optB88-vdW//rev-vdW-DF2 gives the elementary step *Al(CH3) + *H → *Al + *CH4 over Ru(10-15) (remark: the same calculation in rev-vdW-DF2 missed its lab check) an activation barrier from the separately adsorbed reactants of 1.40 eV.
r²SCAN on HSE06 geometries gives Co on Si's site in diamond cubic Si in Fd-3m (charge -1, spin 1, about Cs symmetry) a net spin on all the Co atoms of 1.58 electrons and a net spin on all the Si atoms of 0.42 electrons.
PBE0-D3(BJ)//ωB97X-D3(BJ) gives the gas-phase dissociation SiCl2(PMe3) → SiCl2 + PMe3 (remark: not checked against measurements) a bond dissociation energy at 0 K of 1.29 eV.
HSE06 (partly with r²SCAN force constants) + T-matrix and Boltzmann transport predicts that Hf on Ga's site in zinc-blende GaAs in F-43m (charge +1, no free-carrier scattering, 1e20 defects/cm³) (remark: the same calculation in r2SCAN missed its lab check on dopants that give free carriers; from a small supercell, whose images affect the defect strongly) has a lattice thermal conductivity at 300 K (with only the defect's mass change) of 29.0 W/(m K).
ωB97M-V//ωB97X-D3(BJ) gives the gas-phase dissociative ionization e⁻ + FeS2 → FeS + S⁺ + 2 e⁻ (remark: not checked against measurements; a ground state's spin is unsure; spin-contaminated) a thermochemical threshold energy at 0 K of 13.32 eV.
ωB97M-V/SMD//B3LYP-D4 predicts that the aqueous cleavage of the Si-Si bond of SiH2(SiH3)-SiH3 (a cluster model of silicon) by OH⁻ (3 further explicit waters, etchant at 1 mol/L, associative path) (remark: this method missed its lab check) has an electronic energy of the product complex relative to the separated reactants of -122.8 kJ/mol.
PBE0-D3(BJ)//ωB97X-D3(BJ) gives gaseous Zn(OMe) (name: methoxozinc) (remark: not checked against measurements) a vertical ionization energy of 8.47 eV, a vertical electron affinity of 1.41 eV, an adiabatic electron affinity of 1.60 eV and an anion vertical detachment energy of 1.76 eV.
DFT (r2SCAN) predicts that a Zn atom (bonded to 4 O; 3.96 Å from the defect) at interstitial H (charge -1; as H on metal; nearest metals In at 1.8 Å, Ga at 2.2 Å, Zn at 2.3 Å, In at 3.1 Å and In at 3.3 Å) in amorphous In-Ga-Zn-O (In:Ga:Zn = 3:1:2) (remark: such values missed their lab check; a learned potential made the glass; usually not the lowest form at this charge) has a quadrupole coupling C_Q of ⁶⁷Zn of 22.4 MHz and a field-gradient asymmetry η of 0.48.